1. methylated amorphous SiO$_{2}$ with 2.8 Si-CH$_{3}$/nm² and 1.4 OH/nm² (model of SiOCH), tricarbonyl(trimethylenemethane)ruthenium adsorbed on a full inhibitor layer of (dimethylamino)dimethyl(3,3,3-trifluoropropyl)silane (bound by SiMe2(C2H4CF3)(NMe2) + H* → SiC5H10F3* + C2H7N; 0.7 per nm²), 1.45 nm² cell: transition-state theory on r2SCAN+rVV10 (remark: not checked against measurements; one patch of a glass that a learned potential made; the slab may have a lower form; with estimated vibrations) Arrhenius activation energy of molecular desorption (250 °C) 0.49 eV, log10 of the prefactor of molecular desorption in s⁻¹ (250 °C) 17.6, log10 of the rate constant of molecular desorption in s⁻¹ (150 °C) 11.7, log10 of the rate constant of molecular desorption in s⁻¹ (250 °C) 12.9
2. non-crystalline In–Ga–Zn oxide with [In]:[Ga]:[Zn] = 3:1:1, O atom (neighbours Ga at 1.91 Å (which has 4 O), In at 2.16 Å (5 O), In at 2.18 Å (6 O), In at 2.33 Å (6 O); 2.5 Å from the defect) at an O vacancy (charge 0; the missing O was bonded to 3 In and 1 Ga; nearest metals In at 2.1 Å, In at 2.1 Å, Ga at 2.2 Å, In at 2.4 Å and In at 2.6 Å): HSE06 ΔSCF on r2SCAN geometries (remark: not checked against measurements; a learned potential made the glass; it may ionize in a larger cell) core-level O 1s binding-energy shift (relative to its element's mean in the defect-free film) 0.30 eV
3. rhombohedral Bi$_{2}$Te$_{3}$ (#166), C dopant on a Te site, on the 6c site with 3 Bi + 2 Te neighbours at a mean 3.36 Å: r2SCAN+rVV10 with HSE06 band edges (remark: this method missed its lab check on levels) zero phonon line (hole capture at charge -2) 0.42 eV, relaxation energy (hole capture at charge -2) 0.26 eV, mean phonon energy (hole capture at charge -2) 15 meV, lower bound on the Huang Rhys factor (hole capture at charge -2) 18.0, classical barrier to nonradiative capture (hole capture at charge -2) 0.03 eV
4. the gas-phase oxidative addition MoCp(CO)(NO) + CH3OH → MoH(CH3O)Cp(CO)(NO): PW6B95-D3(BJ)//ωB97X-D3(BJ) (ωB97X-V for some structures) (remark: the same calculation in ωB97M-V missed its lab check on activation energies) activation enthalpy at 298 K (from separated reactants, singlet path) -3.4 kJ/mol